Task: estimate the DFT-HSE06 result for the Zn_Ga defect in LaPd2Ga (R-3m, no. 166) (substitution level 1/8).
Answer: DOS within ~0.4 eV of E_F 0.427 states/eV per atom

Task: estimate the AM05 result for Ti2AlN MAX phase.
Answer: DOS within ~0.4 eV of E_F 0.449 states/eV per atom

Q: What does DFT-HSE06 give for Mo2Mn2CrFe (C2/m, no. 12)?
A: The DOS within ~0.4 eV of E_F is 0.822 states/eV per atom.

Q: What does DFT-r2SCAN give for Ru2Ni3CuAl6 (P4mm, no. 99)?
A: The DOS within ~0.4 eV of E_F is 0.396 states/eV per atom.

Q: What does DFT-PBEsol give for the neutral Rh_In defect in MnRh2In (P4/mmm, no. 123) (biaxially strained by -1% in the (001) plane, cell of 32 atoms)?
A: The DOS within ~0.4 eV of E_F is 0.794 states/eV per atom, the spin polarisation near the Fermi level is 46.35 %, the net spin magnetic moment per cell is 33.17 μ_B and the highest spin magnetic moment among all atomic sites is 3.453 μ_B.

Q: What does HSEsol give for MgCu2Zn4 (I4/mmm, no. 139)?
A: The DOS within ~0.4 eV of E_F is 0.256 states/eV per atom.

Q: What does DFT-r2SCAN give for the neutral V_Au defect in Pd5AuIn4 (P4/mmm, no. 123) (40-atom supercell)?
A: The DOS within ~0.4 eV of E_F is 0.315 states/eV per atom.

Task: estimate the DFT-PBEsol result for the La_Y defect in Y2CuAs2 (P63/mmc, no. 194) (substitution level 1/12).
Answer: DOS within ~0.4 eV of E_F 0.316 states/eV per atom